{"compound": "melt-quenched amorphous In₂₈.₅₇Zn₁₄.₂₉O₅₇.₁₄", "method": "r2SCAN+rVV10", "remark": "a learned potential made the glass", "harmonic heat capacity at 100 K [J/(g K)]": 0.182, "harmonic heat capacity at 150 K [J/(g K)]": 0.261, "harmonic heat capacity at 200 K [J/(g K)]": 0.320, "harmonic heat capacity at 250 K [J/(g K)]": 0.361, "harmonic heat capacity at 300 K [J/(g K)]": 0.391, "harmonic heat capacity at 400 K [J/(g K)]": 0.427}
{"compound": "melt-quenched amorphous 89Ta₂O₅–11Sc₂O₃ (mol%)", "method": "r2SCAN+rVV10", "remark": "a learned potential made the glass", "harmonic heat capacity at 500 K [J/(g K)]": 0.364, "harmonic heat capacity at 600 K [J/(g K)]": 0.377}
{"compound": "melt-quenched amorphous As₃₀Se₅₀Te₂₀", "method": "r2SCAN+rVV10", "remark": "a learned potential made the glass", "harmonic heat capacity at 100 K [J/(g K)]": 0.210, "harmonic heat capacity at 150 K [J/(g K)]": 0.244, "harmonic heat capacity at 200 K [J/(g K)]": 0.260, "harmonic heat capacity at 250 K [J/(g K)]": 0.268, "harmonic heat capacity at 300 K [J/(g K)]": 0.273, "harmonic heat capacity at 400 K [J/(g K)]": 0.278}
{"compound": "melt-quenched amorphous 69.3SiO₂–19.6Y₂O₃–11.1La₂O₃ (mol%)", "method": "r2SCAN+rVV10", "remark": "a learned potential made the glass", "harmonic heat capacity at 100 K [J/(g K)]": 0.211, "harmonic heat capacity at 150 K [J/(g K)]": 0.313, "harmonic heat capacity at 200 K [J/(g K)]": 0.393, "harmonic heat capacity at 250 K [J/(g K)]": 0.455, "harmonic heat capacity at 300 K [J/(g K)]": 0.505, "harmonic heat capacity at 400 K [J/(g K)]": 0.575}
{"compound": "melt-quenched amorphous 40TiO₂–17.3Nb₂O₅–16Ta₂O₅–26.7HfO₂ (mol%)", "method": "r2SCAN+rVV10", "remark": "a learned potential made the glass", "harmonic heat capacity at 500 K [J/(g K)]": 0.465, "harmonic heat capacity at 600 K [J/(g K)]": 0.482}
{"compound": "melt-quenched amorphous 61Bi₂O₃–32Al₂O₃–7Ta₂O₅ (mol%)", "method": "r2SCAN+rVV10", "remark": "a learned potential made the glass", "harmonic heat capacity at 500 K [J/(g K)]": 0.331, "harmonic heat capacity at 600 K [J/(g K)]": 0.341}
{"compound": "melt-quenched amorphous 50.3SnO₂–15.5In₂O₃–13.5Ga₂O₃–20.6ZnO (mol%)", "method": "r2SCAN+rVV10", "remark": "a learned potential made the glass", "harmonic heat capacity at 100 K [J/(g K)]": 0.174, "harmonic heat capacity at 150 K [J/(g K)]": 0.256, "harmonic heat capacity at 200 K [J/(g K)]": 0.319, "harmonic heat capacity at 250 K [J/(g K)]": 0.366, "harmonic heat capacity at 300 K [J/(g K)]": 0.400, "harmonic heat capacity at 400 K [J/(g K)]": 0.444}
{"compound": "melt-quenched amorphous Ge₁₇Ag₅Se₅₀S₂₈", "method": "r2SCAN+rVV10", "remark": "a learned potential made the glass", "harmonic heat capacity at 100 K [J/(g K)]": 0.240, "harmonic heat capacity at 150 K [J/(g K)]": 0.292, "harmonic heat capacity at 200 K [J/(g K)]": 0.322, "harmonic heat capacity at 250 K [J/(g K)]": 0.339, "harmonic heat capacity at 300 K [J/(g K)]": 0.349, "harmonic heat capacity at 400 K [J/(g K)]": 0.360}
{"compound": "melt-quenched amorphous Hf₀.₅₃Y₀.₄₇O₁.₅₁₃N₀.₁₆₈", "method": "r2SCAN+rVV10", "remark": "a learned potential made the glass", "harmonic heat capacity at 100 K [J/(g K)]": 0.139, "harmonic heat capacity at 150 K [J/(g K)]": 0.206, "harmonic heat capacity at 200 K [J/(g K)]": 0.257, "harmonic heat capacity at 250 K [J/(g K)]": 0.294, "harmonic heat capacity at 300 K [J/(g K)]": 0.320, "harmonic heat capacity at 400 K [J/(g K)]": 0.353}
{"compound": "melt-quenched amorphous Ge₄₇In₁₃Te₄₀", "method": "r2SCAN+rVV10", "remark": "a learned potential made the glass", "harmonic heat capacity at 100 K [J/(g K)]": 0.190, "harmonic heat capacity at 150 K [J/(g K)]": 0.218, "harmonic heat capacity at 200 K [J/(g K)]": 0.230, "harmonic heat capacity at 250 K [J/(g K)]": 0.237, "harmonic heat capacity at 300 K [J/(g K)]": 0.240, "harmonic heat capacity at 400 K [J/(g K)]": 0.244}
{"compound": "melt-quenched amorphous Ge₃₅Sb₂₅S₄₀", "method": "r2SCAN+rVV10", "remark": "a learned potential made the glass", "harmonic heat capacity at 100 K [J/(g K)]": 0.224, "harmonic heat capacity at 150 K [J/(g K)]": 0.279, "harmonic heat capacity at 200 K [J/(g K)]": 0.309, "harmonic heat capacity at 250 K [J/(g K)]": 0.326, "harmonic heat capacity at 300 K [J/(g K)]": 0.336, "harmonic heat capacity at 400 K [J/(g K)]": 0.347}
{"compound": "melt-quenched amorphous Hf₀.₅₆La₀.₂₇Si₀.₁₇O₁.₀₅₂N₀.₅₄₂", "method": "r2SCAN+rVV10", "remark": "a learned potential made the glass", "harmonic heat capacity at 500 K [J/(g K)]": 0.343, "harmonic heat capacity at 600 K [J/(g K)]": 0.356}
{"compound": "melt-quenched amorphous Ge₂₃Sb₂₀S₃₈Te₁₉", "method": "r2SCAN+rVV10", "remark": "a learned potential made the glass", "harmonic heat capacity at 100 K [J/(g K)]": 0.212, "harmonic heat capacity at 150 K [J/(g K)]": 0.256, "harmonic heat capacity at 200 K [J/(g K)]": 0.279, "harmonic heat capacity at 250 K [J/(g K)]": 0.293, "harmonic heat capacity at 300 K [J/(g K)]": 0.301, "harmonic heat capacity at 400 K [J/(g K)]": 0.309}
{"compound": "amorphous Hf53Zr34Ti13 oxide", "method": "r2SCAN+rVV10", "remark": "a learned potential made the glass", "harmonic heat capacity at 100 K [J/(g K)]": 0.138, "harmonic heat capacity at 150 K [J/(g K)]": 0.211, "harmonic heat capacity at 200 K [J/(g K)]": 0.269, "harmonic heat capacity at 250 K [J/(g K)]": 0.313, "harmonic heat capacity at 300 K [J/(g K)]": 0.344, "harmonic heat capacity at 400 K [J/(g K)]": 0.384}
{"compound": "melt-quenched amorphous 39.9Ta₂O₅–60.1ZrO₂ (mol%)", "method": "r2SCAN+rVV10", "remark": "a learned potential made the glass", "harmonic heat capacity at 500 K [J/(g K)]": 0.404, "harmonic heat capacity at 600 K [J/(g K)]": 0.419}
{"compound": "amorphous Si36Al35Hf29 oxynitride with 20% N", "method": "r2SCAN+rVV10", "remark": "a learned potential made the glass", "harmonic heat capacity at 500 K [J/(g K)]": 0.566, "harmonic heat capacity at 600 K [J/(g K)]": 0.596}
{"compound": "amorphous Ge38As28Se34", "method": "r2SCAN+rVV10", "remark": "a learned potential made the glass", "harmonic heat capacity at 500 K [J/(g K)]": 0.324, "harmonic heat capacity at 600 K [J/(g K)]": 0.326}
{"compound": "melt-quenched amorphous N₅₂Si₄₈ (mass density 2.539 g cm⁻³)", "method": "r2SCAN+rVV10", "remark": "a learned potential made the glass", "harmonic heat capacity at 500 K [J/(g K)]": 0.957, "harmonic heat capacity at 600 K [J/(g K)]": 1.02}
{"compound": "amorphous Al79Ti14La7 oxide", "method": "r2SCAN+rVV10", "remark": "a learned potential made the glass", "harmonic heat capacity at 500 K [J/(g K)]": 0.863, "harmonic heat capacity at 600 K [J/(g K)]": 0.906}
{"compound": "melt-quenched amorphous 77SiO₂–23CaO (mol%)", "method": "r2SCAN+rVV10", "remark": "a learned potential made the glass", "harmonic heat capacity at 100 K [J/(g K)]": 0.281, "harmonic heat capacity at 150 K [J/(g K)]": 0.431, "harmonic heat capacity at 200 K [J/(g K)]": 0.552, "harmonic heat capacity at 250 K [J/(g K)]": 0.652, "harmonic heat capacity at 300 K [J/(g K)]": 0.733, "harmonic heat capacity at 400 K [J/(g K)]": 0.856}
{"compound": "melt-quenched amorphous 71.2HfO₂–24.1ZrO₂–4.7Al₂O₃ (mol%)", "method": "r2SCAN+rVV10", "remark": "a learned potential made the glass", "harmonic heat capacity at 100 K [J/(g K)]": 0.126, "harmonic heat capacity at 150 K [J/(g K)]": 0.192, "harmonic heat capacity at 200 K [J/(g K)]": 0.245, "harmonic heat capacity at 250 K [J/(g K)]": 0.284, "harmonic heat capacity at 300 K [J/(g K)]": 0.314, "harmonic heat capacity at 400 K [J/(g K)]": 0.351}
{"compound": "melt-quenched amorphous 55Ta₂O₅–26.4HfO₂–18.6ZrO₂ (mol%)", "method": "r2SCAN+rVV10", "remark": "a learned potential made the glass", "harmonic heat capacity at 500 K [J/(g K)]": 0.356, "harmonic heat capacity at 600 K [J/(g K)]": 0.369}
{"compound": "melt-quenched amorphous Ge₄₂S₅₈", "method": "r2SCAN+rVV10", "remark": "a learned potential made the glass", "harmonic heat capacity at 100 K [J/(g K)]": 0.273, "harmonic heat capacity at 150 K [J/(g K)]": 0.357, "harmonic heat capacity at 200 K [J/(g K)]": 0.407, "harmonic heat capacity at 250 K [J/(g K)]": 0.438, "harmonic heat capacity at 300 K [J/(g K)]": 0.456, "harmonic heat capacity at 400 K [J/(g K)]": 0.477}
{"compound": "melt-quenched amorphous 82.4HfO₂–17.6Ga₂O₃ (mol%)", "method": "r2SCAN+rVV10", "remark": "a learned potential made the glass", "harmonic heat capacity at 100 K [J/(g K)]": 0.130, "harmonic heat capacity at 150 K [J/(g K)]": 0.192, "harmonic heat capacity at 200 K [J/(g K)]": 0.241, "harmonic heat capacity at 250 K [J/(g K)]": 0.278, "harmonic heat capacity at 300 K [J/(g K)]": 0.306, "harmonic heat capacity at 400 K [J/(g K)]": 0.341}
{"compound": "melt-quenched amorphous 62.2SnO₂–34.2ZnO–3.6Al₂O₃ (mol%)", "method": "r2SCAN+rVV10", "remark": "a learned potential made the glass", "harmonic heat capacity at 500 K [J/(g K)]": 0.486, "harmonic heat capacity at 600 K [J/(g K)]": 0.502}
{"compound": "amorphous Ge19Te44S37", "method": "r2SCAN+rVV10", "remark": "a learned potential made the glass; the alloy has partly unmixed", "harmonic heat capacity at 500 K [J/(g K)]": 0.296, "harmonic heat capacity at 600 K [J/(g K)]": 0.299}
{"compound": "melt-quenched amorphous 69.5In₂O₃–30.5SiO₂ (mol%)", "method": "r2SCAN+rVV10", "remark": "a learned potential made the glass", "harmonic heat capacity at 100 K [J/(g K)]": 0.175, "harmonic heat capacity at 150 K [J/(g K)]": 0.253, "harmonic heat capacity at 200 K [J/(g K)]": 0.312, "harmonic heat capacity at 250 K [J/(g K)]": 0.357, "harmonic heat capacity at 300 K [J/(g K)]": 0.390, "harmonic heat capacity at 400 K [J/(g K)]": 0.434}
{"compound": "melt-quenched amorphous H₁₂.₅Si₈₇.₅ (mass density 2.4 g cm⁻³)", "method": "r2SCAN+rVV10", "remark": "a learned potential made the glass", "harmonic heat capacity at 100 K [J/(g K)]": 0.299, "harmonic heat capacity at 150 K [J/(g K)]": 0.463, "harmonic heat capacity at 200 K [J/(g K)]": 0.592, "harmonic heat capacity at 250 K [J/(g K)]": 0.686, "harmonic heat capacity at 300 K [J/(g K)]": 0.752, "harmonic heat capacity at 400 K [J/(g K)]": 0.834}
{"compound": "amorphous Si51Li34Ge15 oxide", "method": "r2SCAN+rVV10", "remark": "a learned potential made the glass", "harmonic heat capacity at 100 K [J/(g K)]": 0.281, "harmonic heat capacity at 150 K [J/(g K)]": 0.445, "harmonic heat capacity at 200 K [J/(g K)]": 0.580, "harmonic heat capacity at 250 K [J/(g K)]": 0.689, "harmonic heat capacity at 300 K [J/(g K)]": 0.777, "harmonic heat capacity at 400 K [J/(g K)]": 0.904}
{"compound": "amorphous Fe45Co28B15Zr12", "method": "r²SCAN", "remark": "a learned potential made the glass", "harmonic heat capacity at 500 K [J/(g K)]": 0.439, "harmonic heat capacity at 600 K [J/(g K)]": 0.446}
{"compound": "amorphous Nb55Si45 oxide", "method": "r2SCAN+rVV10", "remark": "a learned potential made the glass; the cells have voids", "harmonic heat capacity at 500 K [J/(g K)]": 0.683, "harmonic heat capacity at 600 K [J/(g K)]": 0.717}
{"compound": "melt-quenched amorphous Ge₃₅Sb₂₁S₃₁Te₁₃", "method": "r2SCAN+rVV10", "remark": "a learned potential made the glass", "harmonic heat capacity at 500 K [J/(g K)]": 0.314, "harmonic heat capacity at 600 K [J/(g K)]": 0.316}